DFT results

According to r²SCAN+rVV10, CsBaP7 (P21/m) has a V/N of 29.8 Å^3/atom.

At the r²SCAN level, zinc-doped CuAlO<sub>2</sub> containing 17 mol% CuGaO<sub>2</sub>, with a dopant concentration of 10^16 cm⁻³, grown at 1100 °C with anion and copper shares of 1 and 1 respectively shows a log10 of the hole concentration in cm⁻³ of 19.51, a decimal logarithm of the compensation charge density in cm⁻³ of 14.86, a log₁₀ of the solute saturation concentration in cm⁻³ of 20.36 and a thermodynamic supersaturation of -1.20 eV.

At the DFT-r2SCAN level, Ta9O21(AsO4) (I-4) shows a V/N of 13.5 Å^3/atom.

At the HSE06 with PBE spin-orbit shift and PBE potential alignment level, the GaInP<sub>2</sub>/Ga<sub>4</sub>PAs<sub>3</sub> heterostructure with a cation-first interface and +2.25% strain in Ga<sub>4</sub>PAs<sub>3</sub> (remark: positive if it keeps its carrier in the second material) shows a valence band offset of 0.264 eV and a conduction-band discontinuity ΔE<sub>C</sub> of 0.122 eV.